reaction SiH3CH3* → CH3* + SiH3* on Si-terminated Mo3Si(110) precovered with 7.4 CH3 per nm², supercell area of 1.35 nm² by harmonic transition-state theory on optB88-vdW//rev-vdW-DF2 (remark: the same calculation in rev-vdW-DF2 missed its lab check on clean surfaces' barriers; the layer rearranges into a lower form than its reference; the layer has a lower arrangement that the search missed; the layer rearranges into a higher form than its reference, and a lower one may exist) → log10 of the backward rate constant in s⁻¹ (300 °C, per site at unit coverages) 10.0
vitreous ZnSnO₃, reaction Sn-O + H2O → Sn-OH + H-O of one molecule with one Sn-O bond, at the bond with the most stable TS found by rev-vdW-DF2 on r²SCAN+rVV10 geometries (remark: barely checked against measurements; a learned potential made the glass; probably about 0.2 eV too low, to judge by coupled cluster on molecules; the search is unsure in glasses with a metal; the molecule may have easier ways to react; the attacked bond doesn't fully break) → activation barrier (from the molecule's lowest state beside the bond) 0.71 eV
the aqueous cleavage of the Si-O bond of Si(CH2Cl)(CH3)2-OSiH3 (a cluster model of a silylated oxide or low-k film) by acid hydrolysis with H3O⁺, 3 further explicit waters, etchant at 1 mol/L, direct path with no adduct by LC-ωPBE-D3(BJ)/SMD//B3LYP-D4 (remark: this method missed its lab check; probably too high, as the hydronium must stay beside the bond) → Gibbs energy of the reactant complex relative to the separated reactants (25 °C) 34.3 kJ/mol, Gibbs energy of the transition state relative to the separated reactants (Si-O forms, Si-O breaks and H transfer, 25 °C) 99.0 kJ/mol, Gibbs energy of the product complex relative to the separated reactants (25 °C) 52.9 kJ/mol
MgF₂ (110) surface, ligand transfer F* + SiCl(CH3)3 → Cl* + SiF(CH3)3, which hands Cl to a top Mg atom (originally bonded to 5 F), 1.58 nm² supercell by rev-vdW-DF2//r²SCAN+rVV10 (remark: not checked against measurements) → adsorption energy before reaction (negative if bound) -0.86 eV, reaction energy (from the separated reactants to the adsorbed products, before desorption) -0.45 eV
gaseous ZrCl3(NHMe), name: trichloro(methylamido)zirconium by G0W0@ωB97X-D3(BJ)//ωB97X-D3(BJ) (remark: not checked against measurements) → binding energy of occupied level 7 (counted from the highest, with levels of like energy grouped) 13.3 eV, binding energy of occupied level 8 (counted from the highest, with levels of like energy grouped) 15.1 eV, binding energy of occupied level 9 (counted from the highest, with levels of like energy grouped) 15.7 eV, binding energy of occupied level 10 (counted from the highest, with levels of like energy grouped) 17.0 eV, binding energy of occupied level 11 (counted from the highest, with levels of like energy grouped) 22.3 eV, binding energy of occupied level 12 (counted from the highest, with levels of like energy grouped) 24.3 eV
an N vacancy with added O near the interface of Si3N4 on the polar faces of Al0.25Ga0.75N, 1.4 Å into the Al0.25Ga0.75N from interface 1, the metal face, (0001), of Al0.25Ga0.75N against Si3N4 by HISS (remark: one site in one model; not checked against measurements) → binding energy (positive if bound) relative to a free O atom (charge +1 before and after) 8.06 eV, binding energy (positive if bound) relative to a free O atom (charge -1 before and after) 6.92 eV, binding energy (positive if bound) relative to a free O atom (Fermi level at the VBM of Al0.25Ga0.75N) 5.89 eV, binding energy (positive if bound) relative to a free O atom (Fermi level at mid-gap of Al0.25Ga0.75N) 8.06 eV, binding energy (positive if bound) relative to a free O atom (Fermi level at the CBM of Al0.25Ga0.75N) 6.92 eV
amorphous Si:H at 10 at.% H concentration (cell composition H₁₂Si₁₀₈), reaction Si-Si + H2S → Si-SH + H-Si of one molecule with one Si-Si bond, d(Si–Si) = 2.29 Å for a single typical bond, attacked Si: 1 H, 3 Si, leaving Si: 4 Si at 103/113/123° to the bond by r²SCAN on r²SCAN+rVV10 geometries (remark: barely checked against measurements; a learned potential made the glass; probably about 0.2 eV too low, to judge by coupled cluster on molecules; the attacked bond doesn't fully break) → activation barrier (from the molecule's lowest state beside the bond) 1.46 eV
α-Al₂O₃(0001) slab with a fluorinated surface holding 10.2 F per nm², reaction Al(acnac)2* + F* → Al vacancy + AlF(acnac)2(g) (acnac = 4-iminopent-2-en-2-olate) at a top Al atom (originally bonded to 3 F and 3 O), 1.37 nm² cell of a rebuilt version of the surface by r²SCAN+rVV10 (remark: not checked against measurements; the surface has many rebuilt forms, and lower ones may exist) → desorption energy of the etch product 6.24 eV